Computed values

Hexanethiol adsorbed on methylated amorphous SiO2 (a model of SiOCH), with 2.8 Si-CH3 and 1.4 OH per nm² (1.45 nm² cell) was studied in r2SCAN+rVV10 (remark: one patch of a glass that a learned potential made; the slab may have a lower form), where its change in the cell's dipole moment on adsorption (positive if its positive end points outward) equals -0.12 e Å, its zero-point correction to the adsorption energy equals 0.03 eV and its harmonic entropy of adsorption (250 °C, 1 bar) equals -184 J/(mol K).
Butanethiol adsorbed on amorphous HfO₂ film surface with an areal OH density of 6.7/nm² (1.19 nm² cell) was studied in r2SCAN+rVV10 (remark: one patch of a glass that a learned potential made), where its change in the cell's dipole moment on adsorption (positive if its positive end points outward) equals 0.09 e Å, its zero-point correction to the adsorption energy equals 0.05 eV and its harmonic entropy of adsorption (250 °C, 1 bar) equals -186 J/(mol K).
(dimethylamino)trimethylsilane adsorbed on bare W(110) (1.13 nm² cell) was studied in r2SCAN+rVV10, where its change in the cell's dipole moment on adsorption (positive if its positive end points outward) equals 0.93 e Å, its change in work function on adsorption equals -1.49 eV, its zero-point correction to the adsorption energy equals 0.00 eV and its harmonic entropy of adsorption (250 °C, 1 bar) equals -209 J/(mol K).
Tris(dimethylamino)(methyl)silane adsorbed on a-Si₃N₄ with 4.3 NH₂/nm² and 4.3 NH/nm² (1.16 nm² cell) was studied in r2SCAN+rVV10 (remark: one patch of a glass that a learned potential made; the slab has a lower form), where its change in the cell's dipole moment on adsorption (positive if its positive end points outward) equals 0.02 e Å, its zero-point correction to the adsorption energy equals 0.05 eV and its harmonic entropy of adsorption (250 °C, 1 bar) equals -199 J/(mol K).